| Compound | Case | Method | Remark | Result |
|---|---|---|---|---|
| solution equilibrium [Ga(H₂O)₆]^3+ + C₂H₈N₂ <=> [Ga(C₂H₈N₂)(H₂O)₄]^3+ + 2 H₂O with water as the solvent | ligand, in any protonation state: ethylenediamine | r²SCAN-D4/SMD//B3LYP-D4 with 12 explicit outer waters | the same calculation in ωB97M-V/SMD missed its lab check; the method's mean absolute error on like measurements is 1.9 log units; a structure keeps a stray imaginary mode | log K for binding at 25 °C 12.3 |
| solution-phase equilibrium C₂H₃O₃⁻ + [Cu(H₂O)₆]²⁺ ⇌ [Cu(C₂H₃O₃)(H₂O)₄]⁺ + 2 H₂O (solvent: water) | ligand, in any protonation state: glycolate | r²SCAN-D4/SMD//B3LYP-D4 with 12 explicit outer waters | the same calculation in ωB97M-V/SMD missed its lab check; the method's mean absolute error on like measurements is 1.9 log units | log K for binding at 25 °C 8.4 |
| reaction [ZrF₄(H₂O)₄] + F⁻ ⇌ [ZrF₅(H₂O)]⁻ + 3 H₂O in aqueous solution | - | r²SCAN-D4/SMD//B3LYP-D4 with no outer waters | the same calculation in ωB97M-V/SMD missed its lab check; the method's mean absolute error on like measurements is 8.8 log units | log K for binding at 25 °C 22.8 |
| reaction [Fe(H₂O)₆]³⁺ + C₆H₄O₂²⁻ ⇌ [Fe(C₆H₄O₂)(H₂O)₄]⁺ + 2 H₂O in aqueous solution | ligand, in any protonation state: catecholate | PBE0-D3(BJ)/SMD//B3LYP-D4 with 12 explicit outer waters | the same calculation in ωB97M-V/SMD missed its lab check; the method's mean absolute error on like measurements is 2.2 log units; a ligand is largely a radical, so the oxidation state is only formal | log K for binding at 25 °C 24.5 |
| the aqueous equilibrium [In(C2O4)(H2O)4]⁺ + C2O4²⁻ ⇌ [In(C2O4)2(H2O)2]⁻ + 2 H2O | ligand, in any protonation state: oxalate | ωB97M-V/SMD//B3LYP-D4 with 12 explicit outer waters plus a DLPNO-CCSD(T) correction found without them | the same calculation in ωB97M-V/SMD missed its lab check; the method's mean absolute error on like measurements is 2.3 log units | log K for binding at 25 °C 5.8 |
| aqueous equilibrium [Zn(H2O)6]²⁺ + C10H12N2O8⁴⁻ ⇌ [Zn(C10H12N2O8)]²⁻ + 6 H2O | ligand, in any protonation state: ethylenediaminetetraacetate | PBE0-D3(BJ)/SMD//B3LYP-D4 with no outer waters | the same calculation in ωB97M-V/SMD missed its lab check; the method's mean absolute error on like measurements is 8.8 log units | log K for binding at 25 °C 45.8 |
| reaction [Hg(H₂O)₆]²⁺ + NH₂OH ⇌ [Hg(NH₂OH)(H₂O)₅]²⁺ + H₂O in aqueous solution | ligand, in any protonation state: hydroxylamine | ωB97M-V/SMD//B3LYP-D4 with no outer waters | this method missed its lab check; the method's mean absolute error on like measurements is 8.1 log units | log K for binding at 25 °C 5.5; standard molar Gibbs energy of reaction at 25 °C -31.3 kJ mol⁻¹ |
| solution-phase equilibrium C₆H₄NO₂⁻ + [Cu(H₂O)₆]²⁺ ⇌ [Cu(C₆H₄NO₂)(H₂O)₄]⁺ + 2 H₂O (solvent: water) | ligand, in any protonation state: picolinate | ωB97M-V/SMD//B3LYP-D4 with 12 explicit outer waters | this method missed its lab check; the method's mean absolute error on like measurements is 1.8 log units | log K for binding at 25 °C 9.9; standard molar Gibbs energy of reaction at 25 °C -56.4 kJ mol⁻¹ |